Compound & Theory & Remark & Result \\
\hline
CH₂CH(O)CHC* → CHCH(O)CHC* + H* on Ir(111) & harmonic transition-state theory on rev-vdW-DF2 & this method missed its lab check on barriers & log10(k_1/s⁻¹), forward step, T = 200 °C 6.4; log10(k_1/s⁻¹), forward step, T = 300 °C 7.6; log10(k_1/s⁻¹), forward step, T = 400 °C 8.4; log10(k_rev/s⁻¹) at 300 °C, per site at unit coverages 9.5 \\
the reaction N(CH3)3* → CH3N(CH2)CH3* + H* on W(110) & harmonic transition-state theory on rev-vdW-DF2 & this method missed its lab check on barriers & log10(k_1/s⁻¹), forward step, T = 200 °C 8.0; log10(k_1/s⁻¹), forward step, T = 300 °C 8.8; log10(k_1/s⁻¹), forward step, T = 400 °C 9.4; log10(k_rev/s⁻¹) at 300 °C, per site at unit coverages 0.5; reactive sticking coefficient at 300 °C (log10) 0.0 \\
the reaction O2* → 2 O* on Sc/Si-terminated ScSi(010) (axes c < a < b) & harmonic transition-state theory on optB88-vdW//rev-vdW-DF2 & the same calculation in rev-vdW-DF2 missed its lab check on barriers; the program warned about an electronic state; it probably has a faster way to split & log10(k_1/s⁻¹), forward step, T = 200 °C 10.3; log10(k_1/s⁻¹), forward step, T = 300 °C 10.8; log10(k_1/s⁻¹), forward step, T = 400 °C 11.1; log10(k_rev/s⁻¹) at 300 °C, per site at unit coverages -24.8; reactive sticking coefficient at 300 °C (log10) 0.0 \\
conversion of adsorbed cyclopentadiene to surface-bound cyclopentadienyl and atomic hydrogen on the Al/Ni-terminated (110) face of NiAl & harmonic transition-state theory on rev-vdW-DF2 & this method missed its lab check on barriers & log10(k_1/s⁻¹), forward step, T = 200 °C 9.0; log10(k_1/s⁻¹), forward step, T = 300 °C 10.0; log10(k_1/s⁻¹), forward step, T = 400 °C 10.7; log10(k_rev/s⁻¹) at 300 °C, per site at unit coverages 6.3; reactive sticking coefficient at 300 °C (log10) -2.3 \\